Compound & Case & Theory & Remark & Arrhenius activation energy for reaction from the adsorbed state (400 °C) [eV] & log10 of the rate constant from the adsorbed state in s⁻¹ at 400 °C \\
\hline
Co native oxide surface model: wurtzite CoO(0001), 5.7 OH/nm², all bridging & reaction [C4H9S]* + MoCl5 → Cl* + [C4H9S]MoCl4 at a full inhibitor layer of butanethiol (bound by BuSH + OH* → C4H9S* + H2O; 5.7 per nm²), less one molecule per cell,, 1.40 nm² supercell, gas pressure 10 Pa & transition-state theory on HSE06-D3(BJ)//r2SCAN+rVV10 & not checked against measurements; from a constrained structure, not a true saddle; its electronic state is in doubt; the adsorbed precursor is ionized, so this holds only at about one per cell; the top may be a constrained point on the way into the layer; with estimated vibrations & 0.97 & 4.9 \\